First-principles data

surface reaction Rh(cyclo[CCH2CH2CHCHCH2CH2CH])_ads → Rh_ads + cyclo[CCH2CH2CHCHCH2CH2CH]_ads on Rh(100) by rev-vdW-DF2 (remark: this method puts whole depositions too far uphill) → reaction energy with each species adsorbed separately 0.19 eV
surface reaction CH3CH2CH_ads → CH3CH2C_ads + H_ads on tetragonal MoSi2(110) terminated by both Mo and Si atoms by r²SCAN+rVV10//rev-vdW-DF2 (remark: not checked against measurements) → reaction energy with each species adsorbed separately -0.33 eV
CH3CH2CH2(ads) → CH3CH2CH(ads) + H(ads) on Al/Cu-terminated η2-CuAl(001) in the b < c < a axis setting by optB88-vdW//rev-vdW-DF2 (remark: not checked against measurements) → reaction energy with each species adsorbed separately 0.42 eV
amorphous SiO2 with a surface OH density of 4.1 nm⁻², etch step (*O)2SiF2 + H(g) → (*O)SiHF2 + *O• (H• breaking the Si-O back bond, from the Si side; once the site has reacted with 1 HF), initial bonds (Å) of one Si at the site: F 1.57, F 1.58, O 1.60, O 1.61, bond broken: 1.61 Å, cell area: 1.45 nm² by r²SCAN+rVV10 (remark: not checked against measurements; its electronic state is in doubt; one patch of a glass that a learned potential made; one site of one small amorphous model; other bonds change too; the surface is metastable, as it has a lower form) → energy change on forming the product from the separated reactants 2.00 eV
AlH2(N(CH3)3)* decomposition to AlH2* and N(CH3)3* on the aluminum-terminated (100) surface of NiAl by RPBE//rev-vdW-DF2 (remark: this method puts whole depositions too far uphill) → reaction energy with each species adsorbed separately 0.12 eV
(110) surface of germanium with one F atop every top-layer Ge atom, etch step (*Ge)(*GeF)2GeF + F(g) → (*Ge)(*GeF)GeF2 + *GeF• (F• breaking the Ge-Ge chain bond), cell area 1.36 nm² by HSE06-D3(BJ)//r²SCAN+rVV10 (remark: not checked against measurements) → energy of the product relative to the separated reactants -2.26 eV
reaction Al(CH3CH(CH2)CH3)(iPr-amd)* → Al(CH3CH(CH2)CH3)* + iPr-amd* on Al-terminated Ni2Al3(10-11), iPr-amd: N,N'-diisopropylacetamidinate by rev-vdW-DF2 (remark: this method puts whole depositions too far uphill) → reaction energy with each species adsorbed separately -0.12 eV
otherwise clean (001) surface of GaAs in the β2(2×4) structure, reaction PH3(g) + CH3* → PH2* + CH4(g) (exchange with a surface group; the molecule's H atom bonds to the surface group's C atom, and the rest of the molecule stays on the surface) at a surface Ga atom at the trench's edge, with an H-terminated As neighbour, 2.55 nm² supercell by r²SCAN+rVV10 (remark: not checked against measurements) → energy of reaction between isolated reactants and isolated products -0.23 eV, E(separated products, best site found) − E(separated reactants) -0.74 eV, energy change from separated reactants to products still adsorbed on the surface -0.45 eV, product desorption energy 0.22 eV
Si2N2O (amorphous, surface groups per nm²: 1.7 NH2, 3.4 OH, 3.4 NH), etch step (*N)(*O)2Si(NH2) + H2O(g) → (*N)(*O)2Si(OH) + NH3(g) (H2O replacing NH2), Si site, starting coordination 2 O (1.63, 1.64 Å) + 2 N (1.71, 1.72 Å), rupture of the 1.71 Å bond, lateral cell area 1.18 nm² by RPBE//r²SCAN+rVV10 (remark: not checked against measurements; its edge-sharing tetrahedra may be unusually reactive; one patch of a glass that a learned potential made; one site of one small amorphous model; the surface is metastable, as it has a lower form) → E(separated products) − E(separated reactants) -0.34 eV, relative energy of the adsorbed product state (separated reactants = 0) -0.50 eV, desorption energy of the gas-phase product 0.16 eV
hydroxylated monoclinic ZrO2(-111), with 4.5 bridging OH per nm², reaction O-H* + HfCp(NMe2)3 → O-Hf(C5H5)(NMe2)2* + HNMe2 (first ligand exchange), 1.33 nm² cell by r²SCAN+rVV10 (remark: not checked against measurements) → E(separated products) − E(separated reactants) -2.11 eV, reaction energy at the best site found, after byproduct desorption and relative to the separated reactants -2.17 eV, relative energy of the adsorbed product state before desorption (separated reactants = 0) -2.45 eV, gaseous product desorption energy 0.33 eV
clean AlN (10-10), reaction H2O(g) → OH* + H* (dissociative adsorption; OH goes to the Al atom and H to the N atom) at two top atoms that face each other across a trough (bare Al and bare N), surface supercell of 1.23 nm² by RPBE//r²SCAN+rVV10 (remark: not checked against measurements) → E(product) − E(separated reactants) -2.28 eV
SiCl3CH3* dissociation into CH3* and SiCl3* on the Si/Ti-terminated Ti5Si3(0001) surface by rev-vdW-DF2 (remark: not checked against measurements; the program warned about an electronic state) → reaction energy with each species adsorbed separately -2.47 eV
4H-SiC(0001) slab whose top-layer Si atoms are each capped with a single H, etch step (*C)SiH3 + *Si-H → *C-*Si + SiH4(g), where the two that stay were already bonded before the step (SiH4 leaving, with a neighbour's H; once the site has reacted with 2 H2), in-plane cell area of 0.98 nm² by r²SCAN+rVV10 (remark: this method missed its lab check on desorption; may include the relief of strain in an etched pit; on the hexagonally stacked one of this polytype's two terraces) → reaction energy to separated products 1.18 eV
bare α-Al2O3(0001), reaction SiH4 → SiH3* + H* (dissociative adsorption), 1.37 nm² cell by rev-vdW-DF2//r²SCAN+rVV10 (remark: not checked against measurements; other bonds change too) → E(product) − E(separated reactants) -2.13 eV
Al(N(CH3)2)F2* → AlF2* + N(CH3)2* on the Al-terminated D0_23-ZrAl3(110) surface by optB88-vdW//rev-vdW-DF2 (remark: this method puts whole depositions too far uphill) → reaction energy with each species adsorbed separately 0.14 eV
CH3NCH* → CH3NC* + H* on Ni(111) by rev-vdW-DF2 (remark: not checked against measurements) → reaction energy with each species adsorbed separately -0.20 eV
Si(100)-(2×1), with one H on each dimer atom, etch step (*Si)2(*SiH)SiH + H2O2(g) → (*Si)(*SiH)SiH(OH) + *Si(OH) (H2O2 breaking the Si-Si back bond; biaxially strained by +2%), 1.23 nm² cell by HSE06-D3(BJ)//r²SCAN+rVV10 (remark: not checked against measurements) → energy change on forming the product from the separated reactants -4.17 eV
*HCOOH → *HCOO + *H on CH2CHCH2*-precovered Ir(211), 1.8 CH2CHCH2* nm⁻², A = 1.09 nm² by r²SCAN+rVV10//rev-vdW-DF2 (remark: not checked against measurements) → reaction energy with each species adsorbed separately -1.27 eV
fluorinated bixbyite In2O3(111) with 3.4 F/nm², ligand transfer F* + Ga(NMe2)3 → NMe2* + GaF(NMe2)2, which hands NMe2 to a top In atom (originally bonded to 3 O and 3 F), cell area 1.78 nm² by RPBE//r²SCAN+rVV10 (remark: not checked against measurements; its electronic state is in doubt) → reaction energy with products still adsorbed, relative to the separated reactants 1.21 eV
the reaction Hf(HN(CH3)2)(N(CH3)2)(NH2)(Cp)* → Hf(N(CH3)2)(NH2)(Cp)* + HN(CH3)2* on Hf/N-terminated HfN(100) by r²SCAN+rVV10//rev-vdW-DF2 (remark: this method puts whole depositions too far uphill) → reaction energy with each species adsorbed separately -0.51 eV
reaction Ru(C6H6)(chd)* → Ru(C6H6)* + chd* on Al/Ru-terminated RuAl(110), chd: 1,3-cyclohexadiene by optB88-vdW//rev-vdW-DF2 (remark: this method puts whole depositions too far uphill) → reaction energy with each species adsorbed separately -2.43 eV
ZnSnO3 with an amorphous structure, reaction Sn-O + HF → Sn-F + H-O of one molecule with one Sn-O bond, mean from a sample of 3 typical bonds by rev-vdW-DF2 on r²SCAN+rVV10 geometries (remark: the same calculation in r2SCAN+rVV10 missed its lab check on reaction energies; a learned potential made the glass; the search is unsure in glasses with a metal; many such bonds gave no path; at some sites the attacked bond doesn't fully break; at some sites it includes a lasting rearrangement of the glass) → ΔE_rxn (vs. free molecule + empty glass, negative = favourable) -0.12 eV
H loss from adsorbed SiH4 to give SiH3* and H* on the Co/Si termination of CoSi(100) after preadsorption of 4.3 PF3/nm², A = 1.17 nm² by RPBE//rev-vdW-DF2 (remark: not checked against measurements) → reaction energy with each species adsorbed separately 0.12 eV
non-crystalline Si3N4 with areal densities of 4.3 fluorine atoms/nm² and 4.3 NH groups/nm², etch step (*N)2(*NH)SiF + F2(g) → (*N)2SiF2···*NHF (F2 adding across the Si-N back bond (to *NH)), Si bound before reaction to one F (1.59 Å) and three N (1.69, 1.80 and 1.84 Å), 1.16 nm² in-plane cell by rev-vdW-DF2//r²SCAN+rVV10 (remark: not checked against measurements; its edge-sharing tetrahedra may be unusually reactive; one patch of a glass that a learned potential made; one site of one small amorphous model; other bonds change too; the surface is metastable, as it has a lower form) → energy change on forming the product from the separated reactants -4.85 eV